[r2SCAN meta-GGA] InGaZnO₄ (amorphous, low density, 4.75 g/cm³), O atom (bonded to 2 In and 2 Zn; 3.28 Å from the defect) at interstitial H (charge +1; as a hydroxyl; nearest metals Zn at 2.4 Å, In at 2.5 Å, Zn at 2.8 Å, Zn at 2.9 Å and Ga at 3.2 Å) (remark: such values missed their lab check; a learned potential made the glass; includes a lasting rearrangement of the glass): quadrupole coupling C_Q of ¹⁷O = 1.99 MHz, field-gradient asymmetry η = 0.26
[HSE06 + Boltzmann transport with a constant mean free path] monoclinic Ir₄Si₅ in P2₁/m, No. 11, after r2SCAN structural relaxation, unit cell with b < a < c (remark: the same calculation in r2SCAN missed its lab check; so anisotropic that a polycrystal's value can lie far from the mean): ordinary weak-field Hall coefficient at 295 K (negative if electron-like) (averaged over directions) = -5.70 ×10⁻¹⁰ m³/C
[rev-vdW-DF2] (001)-oriented silicon (2×1 surface, bare apart from the active site), band of the Si-H stretch of SiH bonded to Ge and two Si (one mode per cell) at the reacting site before the step H* + Cl* → HCl(g) (at the two atoms of one dimer (Si-H and Ge-Cl)), supercell cross-section 2.4 nm² (remark: not checked against measurements): infrared intensity (per cell, field normal to the surface) = 10 km/mol
[PBEsol on rescaled r2SCAN geometries] tetragonal dimolybdenum nitride in I4₁/amd, No. 141 (remark: not checked against measurements): bulk ballistic conductance per area at 300 K (along [001]) = 0.892 ×10¹⁵ S/m²
[r2SCAN+rVV10] isolated slab with 6 metal-atom layers built from bulk ferroelectric Pca21 ZrO₂ in the (001) orientation, 4 adsorbed H₂O per face in a 27 Å² cell, negative face given 1 H⁺ taken from the positive face, polar direction c (remark: not checked against measurements; some molecules are loosely bound and turn easily; sensitive to the arrangement of H; the k-mesh can miss a band edge): ionisation energy (polarization's positive face) = 6.58 eV, ionisation energy (polarization's negative face) = 6.80 eV, electron affinity (polarization's positive face) = 2.15 eV, electron affinity (polarization's negative face) = 2.37 eV, computed band gap (counting any surface states) = 4.43 eV
[r2SCAN-D4//ωB97X-D3(BJ)] pre-reactive complex for gas-phase ligand exchange between InF₃ and SiH₃N(CH₃)₂ to give In(N(CH₃)₂)F₂ and SiH₃F, singlet state (remark: not checked against measurements): enthalpy at 298 K relative to the separated reactants = -138.3 kJ/mol
[r2SCAN+rVV10//rev-vdW-DF2] H-transfer step from adsorbed CH₃CH₂CH₂ to the Ir(211) surface, CH₃CH₂CH₂* → CH₃CH₂CH* + H* (remark: the same calculation in rev-vdW-DF2 missed its lab check): activation barrier from the adsorbed reactant = 0.10 eV
[ωB97M-V/C-PCM//B3LYP-D4] aqueous cleavage of the Si-O bond of SiF3-OSO2OH (a cluster model of SiO2 in sulfuric acid) by HF2⁻, plus 3 explicit H2O, etchant conc. 1 M, proceeding associatively (remark: this method missed its lab check): Gibbs energy barrier at 25 °C (largest rise from the reactants or any minimum reached first) = 19.9 kJ/mol, log10 of the Eyring rate per bond in s⁻¹ (25 °C, 1 mol/L of etchant) = 9.3
[PBE0-D3(BJ) on r2SCAN+rVV10 geometries] glassy Al₂SiO₅, one N2 molecule, energetically preferred site in one glass model, centered 2.49 Å from the nearest atom of the unperturbed network, closest approach N–O at 2.60 Å (remark: not checked against measurements; a learned potential made the glass; bonds of the glass change; counted from a lower form of the glass): solution energy (from the free gas, negative if bound) = 0.60 eV
[r2SCAN meta-GGA] MgO in Fm-3m, in shear on (111) along [1-10], other stresses relaxed: true shear stress (at 1.4% shear strain) = 1.73 GPa, true shear stress (at 3.5% shear strain) = 4.29 GPa, true shear stress (at 7% shear strain) = 8.32 GPa, true shear stress (at 10.5% shear strain) = 11.9 GPa, true shear stress (at 14% shear strain) = 14.8 GPa
[HSE06-D3(BJ)//r2SCAN+rVV10] otherwise clean GaAs(111)A-2×2, reaction AsH3(g) + CH3* → AsH2* + CH4(g) (exchange with a surface group; the molecule's H atom bonds to the surface group's C atom, and the rest of the molecule stays on the surface) at a surface Ga atom, H on an adjacent As, 1.66 nm² surface cell (remark: not checked against measurements): adsorption energy before reaction (negative if bound) = -0.66 eV, reaction energy (from the separated reactants to the separated products) = -1.05 eV, reaction energy (from the separated reactants to the adsorbed products, before desorption) = -1.25 eV, desorption energy of the gaseous product = 0.21 eV
[HSE06 hybrid DFT] anatase (titanium dioxide), point defect Fe_Ti, charge -1, spin 5/2, about D2d symmetry, nucleus: O with 2 Ti at 1.88 to 1.95 Å and 1 Fe at 1.98 Å, 1.98 Å from the atom with the most spin, mean of 4 alike: principal ¹⁷O hyperfine value (smallest in size) = -11.4 MHz, principal ¹⁷O hyperfine value (middle in size) = -12.3 MHz, principal ¹⁷O hyperfine value (largest in size) = -17.9 MHz, core-polarization part of the isotropic ¹⁷O hyperfine coupling = 2.29 MHz